HSE predicts that monoclinic BiTa3O9 [P2_1/m] has a heat of formation of -2.6 eV atom⁻¹.

r²SCAN gives rhombohedral LiAl2SbO6 [R3] a shear modulus G of 123 GPa and a modulus of elasticity in tension of 303 GPa.

HSE predicts that tetragonal ordered Sn0.125Ge0.75Si0.125 [P-42m] has a calculated bandgap energy of 0.4 eV.

r²SCAN gives Cr8Ni3Al [C2/m] a D_calc of 6.94 g/cm3, an E_hull (compound itself excluded from the hull) of 88 meV per atom, a cohesive energy of the solid of 3.84 eV atom⁻¹ and a DOS at the Fermi level of 0.44 per eV per atom.

r²SCAN predicts that trigonal Pt3Ga5Ge [P3m1] has a D_calc of 10.59 g/cm3, an E_hull (compound itself excluded from the hull) of 4 meV per atom, a cohesive energy of the solid of 4.48 eV atom⁻¹ and a DOS at the Fermi level of 0.37 per eV per atom.

r²SCAN+rVV10 gives triclinic LiCa2IBr2ClF [P1] a D_calc of 3.19 g/cm3, an E_hull (compound itself excluded from the hull) of 71 meV per atom and a cohesive energy of the solid of 4.07 eV atom⁻¹.

r²SCAN predicts that a (112) slab of tetragonal Nb2B [I4/mcm] has a work function Φ of 3.2 eV.

r²SCAN+U predicts that Y2Cu2O5 [Pna21] (remark: the magnetic order is undecided) has a maximum local magnetic moment of 0.67 μB, a magnetisation μ0M of 0.00 T and an E(lowest non-FM order) − E(FM) of 0.0 meV per magnetic atom.

r²SCAN gives orthorhombic ordered Hg0.5Cd0.5SiAs2 [P222_1] a net magnetization of 0.0 μ_B/atom.

r²SCAN gives a (02-21) slab of trigonal Co2Al2Ge [P-3m1] (spin polarization neglected) an E_surf of 1.9 J/m2.

r²SCAN gives triclinic Ca46Sc3Al17 [P1] a maximum local magnetic moment of 0.94 μB and an E(lowest non-FM order) − E(FM) of -10.3 meV per magnetic atom.

r²SCAN gives Ba2Pd3 [Cmce] a shear modulus G of 18 GPa and a modulus of elasticity in tension of 49 GPa.